We ran optB88-vdW//rev-vdW-DF2 on CH3C(C)CH(a) → CH2C(C)CH(a) + H(a) on the Ru(10-15) facet (remark: not checked against measurements) and found that its ΔrE for separately adsorbed species is 0.32 eV.

We ran DFT (r2SCAN) on an O atom (neighbours Ga at 1.92 Å (which has 4 O), Ga at 1.95 Å (4 O), Zn at 2.03 Å (4 O), Zn at 2.10 Å (4 O); 3.13 Å from the defect) at an O vacancy (charge +1; the missing O was bonded to 2 Ga and 1 Zn; nearest metals Ga at 1.8 Å, Zn at 2.0 Å, Ga at 2.7 Å, Ga at 3.5 Å and Ga at 3.6 Å) in amorphous Ga-Zn mixed oxide with a molar Ga-to-Zn ratio of 1:1 (remark: a learned potential made the glass; this form is never the stable one in HSE06) and found that its integrated s spin density within the atom's PAW sphere is 0.003 electrons and its p contribution to the atom's net spin in its projector augmented-wave (PAW) sphere is 0.046 electrons.

When an oxygen vacancy defect adjacent to silicon incorporated on the hafnium sublattice in ordered Hf0.5Zr0.5O2 (Pc) (polar orthorhombic phase, Hf and Zr in alternate (001) planes, charge +2, on the O site with 2 Hf at 2.04 to 2.14 Å and 1 Zr at 2.17 Å, atom: Si with 4 O at 1.66 to 1.70 Å, part of the defect) is calculated with HSE06 ΔSCF on r²SCAN geometries (remark: such values missed their lab check; the frozen core may make Si's shifts 10 to 20% too large), the Si 2p core-level binding energy shift relative to substitutional Si on the Hf site in charge state 0 is -0.04 eV.

When the reaction SiH4(g) → SiH3* + H* (dissociative adsorption) at the two atoms of one dimer (bare Ge and bare Ge) on clean Ge0.875Sn0.125(001)-(2×1), coherently strained to the Ge lattice constant (−1.9%) (slab model with a 2.56 nm² lateral cell) is calculated with r²SCAN+rVV10 (remark: one random arrangement of the alloy), the TS distance between the Si and Ge atoms that become bonded is 2.73 Å, the TS distance between the H and Ge atoms that become bonded is 1.65 Å, the transition-state interatomic distance of the Si–H bond broken in the reaction is 1.80 Å and the lower bound on the imaginary vibrational wavenumber of the transition state is 320 1/cm.